First-principles data

Q: What does BLYP+D3(BJ) give for the (110) facet of cubic zinc selenide (12.0 Å thick)?
A: The surface formation energy is 0.75 J/m^2.
When it is measured, the surface energy is 0.6 J/m² ((110) face, fracture energy, fracture experiments).